First-principles data

Within GGA-PBEsol, L12 Pd3V is found to have an energy of formation of -0.2 eV per atom.
Within r²SCAN, a neutral Ga-on-Zn antisite (site 3 of 3) in ScZn3GaO6 (R3m) (33-atom cell) is found to have a mean outward shift of the defect site's first shell of neighbours of -0.096 Å and a largest shift of a host atom of 0.109 Å.
IrRhTi4 (P4/mmm) was studied in r²SCAN, where its density of states within about 0.4 eV of the Fermi level equals 0.516 states/eV per atom.
Within B1WC, Li substituting for Sn in Sn6SiO8 (I-4m2) (1 in 12) (remark: doubtful) is found to have a calculated widest gap near the Fermi level of 1.326 eV, a net spin moment of the cell of 0.500 μB and a largest spin moment on one atom of 0.043 μB.
Within GGA-PBEsol, the point defect Ag_Pt in PtSi4Ti2Zr (Pm) (1-in-4 replacement) is found to have a lattice constant a of 4.933 Å, a lattice constant b of 3.684 Å, a lattice constant c of 6.880 Å, a mean distance from the doped site to its 6 nearest neighbours of 2.690 Å and a change in volume per atom of 1.809 %.
Sb substituting for Si in BaIr4Si4 (I4/m) (1 in 12) was studied in LDA (remark: doubtful: it includes the strain energy of another functional's geometry), where its substitution energy equals 2.6 eV.
The (100) surface plane of AgCuSn (I4/mmm) (thickness t = 8.2 Å) was studied in GGA-PBEsol, where its work function equals 4.4 eV.
Within PBEsol+DMFT, the (010) surface of ReFeP (Pnma) (3.7 Å film) is found to have a calculated band gap of 0.0 eV.